amorphous MoO3 with 4.1 OH per nm² (a model of molybdenum's native oxide), reaction Mo(C6H6)2 → Mo(C6H6)* + C6H6, 1.46 nm² cell, gas at 10 Pa / transition-state theory on HSE06-D3(BJ)//r²SCAN+rVV10 (remark: r2SCAN+rVV10 missed its lab check on sticking probabilities; a higher saddle may lie on the way; a lower path may exist; from a constrained structure, not a true saddle; its electronic state is in doubt; one patch of a glass that a learned potential made; other bonds change too; the path was followed in a higher electronic state; with estimated vibrations) / log10[k(250 °C)/s⁻¹] for the adsorbed precursor state reacting: 3.0
clean Ru(0001), reaction [C6H17N2Si]* + RuCp2 → C5H5* + [C6H17N2Si]Ru(C5H5)* (RuCp2 = bis(cyclopentadienyl)ruthenium) at a full inhibitor layer of bis(dimethylamino)dimethylsilane (bound by SiMe2(NMe2)2 → SiC6H17N2* + ½ H2; 1.9 per nm²), less one molecule per cell,, 1.57 nm² cell, gas at 10 Pa / transition-state theory on r²SCAN+rVV10 (remark: not checked against measurements; from a constrained structure, not a true saddle; with estimated vibrations) / log10[k(250 °C)/s⁻¹] for the adsorbed precursor state reacting: -0.9